Computed values

gaseous Ti(GeH3)Cl3, name: trichloro(germyl)titanium by binary-encounter-Bethe (BEB) theory on G0W0 levels//ωB97X-D3(BJ) (remark: not checked against measurements) → electron-impact TICS at 70 eV 18.3 Å², electron-impact TICS at 100 eV 17.5 Å², electron-impact TICS at 200 eV 13.4 Å², electron-impact TICS at 500 eV 7.69 Å², electron-impact TICS at 1000 eV 4.61 Å²
gaseous ReBr5, name: rhenium pentabromide by binary-encounter-Bethe (BEB) theory on G0W0 levels//ωB97X-D3(BJ) (remark: not checked against measurements) → electron-impact TICS at 70 eV 27.1 Å², electron-impact TICS at 100 eV 25.3 Å², electron-impact TICS at 200 eV 19.0 Å², electron-impact TICS at 500 eV 10.7 Å², electron-impact TICS at 1000 eV 6.35 Å²
gaseous AlMe2(SiCl3), name: dimethyl(trichlorosilyl)aluminium by binary-encounter-Bethe (BEB) theory on G0W0 levels//ωB97X-D3(BJ) (remark: not checked against measurements) → electron-impact TICS at 70 eV 22.9 Å², electron-impact TICS at 100 eV 21.7 Å², electron-impact TICS at 200 eV 16.5 Å², electron-impact TICS at 500 eV 9.32 Å², electron-impact TICS at 1000 eV 5.56 Å²
gaseous NiCl2(cod), name: dichloro(1,5-cyclooctadiene)nickel by binary-encounter-Bethe (BEB) theory on G0W0 levels//ωB97X-D3(BJ) (remark: not checked against measurements) → electron-impact TICS at 70 eV 29.8 Å², electron-impact TICS at 100 eV 29.3 Å², electron-impact TICS at 200 eV 23.8 Å², electron-impact TICS at 500 eV 14.4 Å², electron-impact TICS at 1000 eV 8.85 Å²
gaseous Se(NH2)(NEt2), name: amido(diethylamido)selenium by binary-encounter-Bethe (BEB) theory on G0W0 levels//ωB97X-D3(BJ) (remark: not checked against measurements) → electron-impact TICS at 70 eV 21.7 Å², electron-impact TICS at 100 eV 20.8 Å², electron-impact TICS at 200 eV 16.3 Å², electron-impact TICS at 500 eV 9.42 Å², electron-impact TICS at 1000 eV 5.68 Å²
gaseous Al(OH), name: hydroxoaluminium by binary-encounter-Bethe (BEB) theory on G0W0 levels//ωB97X-D3(BJ) (remark: not checked against measurements) → electron-impact TICS at 70 eV 5.55 Å², electron-impact TICS at 100 eV 5.23 Å², electron-impact TICS at 200 eV 4.01 Å², electron-impact TICS at 500 eV 2.31 Å², electron-impact TICS at 1000 eV 1.39 Å²
gaseous PH2(tBu), name: (tert-butyl)phosphine by binary-encounter-Bethe (BEB) theory on G0W0 levels//ωB97X-D3(BJ) (remark: not checked against measurements) → electron-impact TICS at 70 eV 16.4 Å², electron-impact TICS at 100 eV 15.6 Å², electron-impact TICS at 200 eV 12.0 Å², electron-impact TICS at 500 eV 6.90 Å², electron-impact TICS at 1000 eV 4.14 Å²
gaseous LaCl2(NiPr2), name: dichloro(diisopropylamido)lanthanum by binary-encounter-Bethe (BEB) theory on G0W0 levels//ωB97X-D3(BJ) (remark: not checked against measurements) → electron-impact TICS at 70 eV 32.6 Å², electron-impact TICS at 100 eV 31.3 Å², electron-impact TICS at 200 eV 24.4 Å², electron-impact TICS at 500 eV 14.1 Å², electron-impact TICS at 1000 eV 8.46 Å²
gaseous YH3, name: yttrium trihydride by binary-encounter-Bethe (BEB) theory on G0W0 levels//ωB97X-D3(BJ) (remark: not checked against measurements) → electron-impact TICS at 70 eV 7.00 Å², electron-impact TICS at 100 eV 6.43 Å², electron-impact TICS at 200 eV 4.74 Å², electron-impact TICS at 500 eV 2.65 Å², electron-impact TICS at 1000 eV 1.57 Å²
gaseous SiF2(SMe), name: difluoro(methanethiolato)silicon by binary-encounter-Bethe (BEB) theory on G0W0 levels//ωB97X-D3(BJ) (remark: not checked against measurements) → electron-impact TICS at 70 eV 11.4 Å², electron-impact TICS at 100 eV 11.3 Å², electron-impact TICS at 200 eV 9.22 Å², electron-impact TICS at 500 eV 5.56 Å², electron-impact TICS at 1000 eV 3.41 Å²
gaseous FeH(CO)4, name: tetracarbonylhydridoiron by binary-encounter-Bethe (BEB) theory on G0W0 levels//ωB97X-D3(BJ) (remark: not checked against measurements) → electron-impact TICS at 70 eV 15.5 Å², electron-impact TICS at 100 eV 16.1 Å², electron-impact TICS at 200 eV 14.1 Å², electron-impact TICS at 500 eV 9.10 Å², electron-impact TICS at 1000 eV 5.74 Å²
gaseous SbH2(NMe2), name: (dimethylamido)dihydridoantimony by binary-encounter-Bethe (BEB) theory on G0W0 levels//ωB97X-D3(BJ) (remark: not checked against measurements) → electron-impact TICS at 70 eV 14.2 Å², electron-impact TICS at 100 eV 13.5 Å², electron-impact TICS at 200 eV 10.3 Å², electron-impact TICS at 500 eV 5.88 Å², electron-impact TICS at 1000 eV 3.52 Å²
gaseous InH2(NEt2), name: (diethylamido)dihydridoindium by binary-encounter-Bethe (BEB) theory on G0W0 levels//ωB97X-D3(BJ) (remark: not checked against measurements) → electron-impact TICS at 70 eV 19.8 Å², electron-impact TICS at 100 eV 19.3 Å², electron-impact TICS at 200 eV 15.4 Å², electron-impact TICS at 500 eV 9.14 Å², electron-impact TICS at 1000 eV 5.58 Å²
gaseous Pd(CO)3, name: tricarbonylpalladium by binary-encounter-Bethe (BEB) theory on G0W0 levels//ωB97X-D3(BJ) (remark: not checked against measurements) → electron-impact TICS at 70 eV 15.0 Å², electron-impact TICS at 100 eV 15.2 Å², electron-impact TICS at 200 eV 13.0 Å², electron-impact TICS at 500 eV 8.09 Å², electron-impact TICS at 1000 eV 5.03 Å²
gaseous GeMe3I, name: iodotrimethylgermane by binary-encounter-Bethe (BEB) theory on G0W0 levels//ωB97X-D3(BJ) (remark: not checked against measurements) → electron-impact TICS at 70 eV 18.9 Å², electron-impact TICS at 100 eV 17.7 Å², electron-impact TICS at 200 eV 13.3 Å², electron-impact TICS at 500 eV 7.45 Å², electron-impact TICS at 1000 eV 4.44 Å²
gaseous YCl2(NEt2), name: dichloro(diethylamido)yttrium by binary-encounter-Bethe (BEB) theory on G0W0 levels//ωB97X-D3(BJ) (remark: not checked against measurements) → electron-impact TICS at 70 eV 25.5 Å², electron-impact TICS at 100 eV 24.6 Å², electron-impact TICS at 200 eV 19.2 Å², electron-impact TICS at 500 eV 11.1 Å², electron-impact TICS at 1000 eV 6.69 Å²
gaseous SnH3(OiPr), name: trihydrido(isopropoxo)tin by binary-encounter-Bethe (BEB) theory on G0W0 levels//ωB97X-D3(BJ) (remark: not checked against measurements) → electron-impact TICS at 70 eV 15.7 Å², electron-impact TICS at 100 eV 15.2 Å², electron-impact TICS at 200 eV 11.9 Å², electron-impact TICS at 500 eV 6.88 Å², electron-impact TICS at 1000 eV 4.15 Å²